Simulation summary

La2Cu6Al (space group P-3m1)
functional: MS-PBEl
N(E) within ~0.2 eV of E_F: 0.541 states/eV per atom